Computed values

[r²SCAN] AuCs5O2Se (No. 123): calculated E_gap = 1.44 eV
[GLLB-SC] SnSrK2Te4 (No. 121), uniaxial ε_[100] = +1.5%, ε⊥ = 0: calculated E_gap = 2.03 eV
[PBEsol] CsRbPdH4 (Pmmm): lowest ω_opt(Γ) (< 0 if imaginary) = 49.07 cm⁻¹, ε∞ (isotropic average) = 3.286, isotropically averaged refractive index n(λ → ∞) = 1.813
[HSE12s] CoIrW2 (No. 139): calculated E_gap = 0.00 eV
[r²SCAN] Zn2Pt2La (No. 123): lowest ω_opt(Γ) (< 0 if imaginary) = 69.07 cm⁻¹, phonon-limited in-plane resistivity ρab at 300 K = 16.03 micro-ohm cm, e-ph resistivity at 300 K (I ∥ c) = 41.24 micro-ohm cm, total EPC strength λ = 0.516, electron mean free path λ (300 K) = 6.625 nm
[r²SCAN] Zr2Zn3Cs2S8 (No. 2) (remark: doubtful): harmonic average of the effective mass of holes over crystal directions = 0.727 m_e
[HSE06] InGaB2Sb4 (Amm2): average volume per atom = 24.3 A^3/atom
[r²SCAN] Hf2S (dihafnium sulfide) (No. 194), under biaxial strain of -1.5% in the (0001) plane: average volume per atom = 19.0 A^3/atom
[HSE06] Cs3F2I (No. 164): calculated E_gap = 4.33 eV
[r²SCAN] TiAuAl (Immm): DOS near EF (about ±0.2 eV) = 0.823 states/eV per atom, Drude plasma energy ħω_p averaged over directions = 4.033 eV, ⟨ρλ⟩ (orientational average) = 11.31 10⁻¹⁶ Ω m²
[rMS-RPBEl] SnIrRuMg (No. 44): DOS near EF (about ±0.4 eV) = 0.445 states/eV per atom
[HSE06] TiHfSi2O8 (No. 21), uniaxial ε_[010] = -2.25%, ε⊥ = 0: calculated direct band gap = 4.070 eV
[r²SCAN] Y3LuB4 (Cm), -1.6% biaxial strain in the (001) plane: unit cell dimension a = 6.953 Å, lattice parameter b = 6.264 Å, unit-cell parameter c = 6.691 Å, density = 5.721 g cm⁻³, average nearest-neighbor distance = 2.138 Å, minimum first-shell coordination distance d_min of Y = 2.612 Å
[r2SCAN+SOC] KRbS5 (No. 8), pressure: 4.5 GPa: calculated E_gap = 1.44 eV
[PET-OMAD-S+D3(BJ) (machine-learned potential)] Bi3SbS4Br4 (No. 1): average volume per atom = 25.1 A^3/atom
[r²SCAN] InLa3Ag2 (No. 123): density = 7.169 g cm⁻³, average nearest-neighbor distance = 3.328 Å, unit cell dimension a = 3.820 Å, unit-cell parameter c = 11.86 Å, mean Ag-site bond distance (CN = 8) = 3.313 Å
[MACE-MPA-0 (machine-learned potential)] Zr2HfO3 (No. 190): average volume per atom = 12.8 A^3/atom
[PBEsol] BaAu2P4 (Fddd), +1% biaxial strain in the (010) plane: lowest ω_opt(Γ) (< 0 if imaginary) = 11.71 cm⁻¹
[MS0] Nb3CN2 (No. 139): average volume per atom = 10.9 A^3/atom
[HSE06] RhRb4O4 (No. 12): average volume per atom = 21.6 A^3/atom
[rSCAN] InGa3Zn2O8 (No. 166) (remark: doubtful: it includes the strain energy of another functional's geometry): formation energy from the elements = -1.94 eV/atom
[LDA] ZnIn2GeN4 (No. 82): calculated direct band gap = 0.550 eV
[PBEsol] PdRb2F3Cl (No. 38), +4.5% [001]/[010] shear strain: E_strained − E_unstrained = 1.811 meV/atom, shear stress τ = 0.582 GPa
[PBEsol] LiTi2 (No. 139), lattice parameters set to Ti2Ag values: DOS near EF (about ±0.2 eV) = 0.747 states/eV per atom, mean carrier speed at the Fermi energy = 3.126 10⁵ m/s